Simulation summary

With PBEsol, we obtain for Fe6InSi (R-3m) (spins ferromagnetic) a net magnetic moment μ of 1.41 μ_B/atom. With PBEsol+SOC, we obtain for Co<sub>3</sub>Fe (P4/mmm) (remark: not the ground state) a net magnetic moment μ of 0.93 μ_B/atom. Calculations on MoV<sub>2</sub>NiO<sub>6</sub> (R3) with HSE06 (remark: not the ground state) yield a net magnetic moment μ of 0.20 μ_B/atom. With OFR2, we obtain for TiVCr2N4 (Pmmm) (remark: doubtful) a net magnetic moment μ of 0.50 μ_B/atom. With r2SCAN-L, we obtain for PrRuSi (P4/nmm) (on the lattice of PrNiSi) (remark: 4f moments left out) a net magnetic moment μ of 0.01 μ_B/atom. Calculations on NbCo6Ti5 (Cmmm) (at 2 GPa) with PBEsol yield a net magnetic moment μ of 0.38 μ_B/atom. Calculations on CuZrF6 (P-3) with r2SCAN+D3(BJ) yield a net magnetic moment μ of 0.12 μ_B/atom. With r²SCAN, we obtain for Co2Pd3Fe (Pmm2) (-1.5% uniaxial strain along [001]) a net magnetic moment μ of 1.34 μ_B/atom. Calculations on Cu<sub>2</sub>Ag<sub>2</sub>EuBaGe<sub>4</sub> (C222) (+2% uniaxial strain along [001], other dimensions held) with PBEsol yield a net magnetic moment μ of 0.68 μ_B/atom. Calculations on Pd<sub>3</sub>CoFe<sub>2</sub> (P2/m) with optB88-vdW+SOC yield a net magnetic moment μ of 1.46 μ_B/atom. Calculations on ScMnCl5 (C2/c) (spins up-up-down-down) with PBEsol+U yield a net magnetic moment μ of 0.00 μ_B/atom. With r2SCAN-L, we obtain for CuPtF<sub>4</sub> (Immm) a net magnetic moment μ of 0.09 μ_B/atom. With SCAN, we obtain for Al<sub>5</sub>PdMn<sub>4</sub> (P4/mmm) a net magnetic moment μ of 0.97 μ_B/atom. With HSE12s, we obtain for Ni<sub>5</sub>Co<sub>3</sub> (P4/mmm) a net magnetic moment μ of 1.30 μ_B/atom. With BEEF-vdW, we obtain for InAu<sub>2</sub>Fe (Pmmm) (+1.5% uniaxial strain along [100]) a net magnetic moment μ of 0.00 μ_B/atom. Calculations on CuNiCoAl (Pmmm) with r²SCAN yield a net magnetic moment μ of 0.25 μ_B/atom. With LDA, we obtain for NpAsTe (P4/nmm) (+3% uniaxial strain along [001]) a net magnetic moment μ of 1.19 μ_B/atom. With BEEF-vdW, we obtain for RhFeZr<sub>2</sub> (Cmmm) a net magnetic moment μ of 0.20 μ_B/atom. With HSE06, we obtain for Al<sub>6</sub>Co<sub>5</sub>Pt (Cmmm) a net magnetic moment μ of 0.42 μ_B/atom. With r2SCAN+rVV10, we obtain for VCr<sub>2</sub>CdO<sub>6</sub> (R3) (R3 order with 12% unlike pairs) a net magnetic moment μ of 0.70 μ_B/atom. Calculations on Ir<sub>6</sub>CrV (P4/mmm) with LDA yield a net magnetic moment μ of 0.17 μ_B/atom. Calculations on Ca<sub>6</sub>Eu (R-3) with HSE06 yield a net magnetic moment μ of 1.18 μ_B/atom. With HSE06, we obtain for GdCoPbSi2 (Ama2) a net magnetic moment μ of 1.40 μ_B/atom. Calculations on α-MnMoO4-type VCrO<sub>4</sub> (C2/m) (at 3 GPa) with EV93 yield a net magnetic moment μ of 0.50 μ_B/atom. With HSE06, we obtain for Co3NiAl2 (Cm) (-0.8% biaxial strain in the (100) plane) a net magnetic moment μ of 0.98 μ_B/atom. With PBEsol, we obtain for Al<sub>3</sub>PdMn<sub>2</sub> (P4/mmm) (spins alternating (110) planes) a net magnetic moment μ of 0.00 μ_B/atom. Calculations on Fe<sub>5</sub>ZrTa<sub>4</sub> (P4/mmm) (at 6 GPa) with N12 yield a net magnetic moment μ of 0.35 μ_B/atom. Calculations on CuAgRuCo (Pmm2) with PBEsol yield a net magnetic moment μ of 0.50 μ_B/atom. Calculations on Bi<sub>2</sub>FeY<sub>6</sub> (P-62m) with r²SCAN yield a net magnetic moment μ of 0.01 μ_B/atom. Calculations on CoIrLaCa (Amm2) with LDA+SOC yield a net magnetic moment μ of 0.12 μ_B/atom. With WC, we obtain for MnTl<sub>2</sub>F<sub>4</sub> (I4/mmm) a net magnetic moment μ of 0.71 μ_B/atom. With LDA (VWN), we obtain for VZrS2Se2 (P-3m1) (at 2 GPa) a net magnetic moment μ of 0.13 μ_B/atom.